crystal	space group	system	theory	result
K3VBr6	R-3c	-	r2SCAN+U+rVV10	mean on site force constant (K) 29 N/m; mean on site force constant (V) 151 N/m; mean on site force constant (Br) 55 N/m
AgAlS2	R-3m	electrons as charge carriers	HSE06+SOC	Seebeck coefficient at 300 K (doping 1e+18 per cm³) -499 μV/K; Seebeck coefficient at 300 K (doping 1e+19 per cm³) -303 μV/K; Seebeck coefficient at 300 K (doping 1e+20 per cm³) -126 μV/K; Seebeck coefficient at 300 K (doping 1e+21 per cm³) -35 μV/K